DFT results

Task: estimate the r2SCAN with spin–orbit coupling result for electron transport in CuRhS₄Sn in Imma (remark: The undoped crystal's own electrons and holes change the coefficient by 10 μV/K or more up to 10¹⁹ per cm³ at 900 K, and the second set's often at heavier doping and lower temperature too. Those values hang on the gap, and on giving electrons and holes the same relaxation time. r2SCAN usually makes a gap too narrow. HSE06 gives these bands a gap of 1.55 eV).
Answer: highest power factor normalised by the relaxation time at 300 K 16 ×10¹⁰ W/(m K² s), highest power factor normalised by the relaxation time at 600 K 47 ×10¹⁰ W/(m K² s) and highest power factor normalised by the relaxation time at 900 K 78 ×10¹⁰ W/(m K² s)

Task: estimate the r2SCAN meta-GGA result for CNb₂ in P3̄m1 (600 K).
Answer: upper cut-off frequency enclosing 50% of the integrated spectral thermal conductivity κ(ω) 162 cm-1 and upper cut-off frequency enclosing 90% of the integrated spectral thermal conductivity κ(ω) 223 cm-1

Q: What does r2SCAN+U give for NaMnCrF6 in P321?
A: The rms displacement of F along c at 298 K is 0.130 angstrom and the F RMS displacement ⊥ c at 298 K is 0.120 angstrom.

Q: What does r2SCAN meta-GGA give for chalcopyrite As₂MgSi?
A: The axial strain ε_a (%) at a volume strain of 1% is 0.25 and the percent c-axis strain at 1% volumetric strain is 0.49.

Q: What does r2SCAN meta-GGA give for GeIr₂Mg₄Si in P6̄m2?
A: The median phonon energy weighted by contribution to the resistivity at 77 K is 12 meV.

Task: estimate the r2SCAN+rVV10 result for C₆FeN₆Pb₂ in P3̄ (remark: without LO-TO splitting).
Answer: maximum zone-center phonon frequency (no LO-TO splitting) 2166 cm-1

Q: What does r2SCAN+rVV10 give for Mn₂Te₆Ti in C2/m?
A: The vibrational Helmholtz free energy at 50 K is 21 meV/atom, the vibrational Helmholtz free energy at 100 K is 15 meV/atom, the vibrational Helmholtz free energy at 200 K is -13 meV/atom, the vibrational Helmholtz free energy at 298 K is -51 meV/atom, the vibrational Helmholtz free energy at 600 K is -214 meV/atom and the vibrational Helmholtz free energy at 1000 K is -489 meV/atom.

Task: estimate the r2SCAN with spin–orbit coupling result for electrons in NdOCl in P4/nmm.
Answer: Seebeck coefficient (1e+18 cm⁻³ doping, 300 K) -410 μV/K, Seebeck coefficient (1e+19 cm⁻³ doping, 300 K) -219 μV/K and Seebeck coefficient (1e+20 cm⁻³ doping, 300 K) -71 μV/K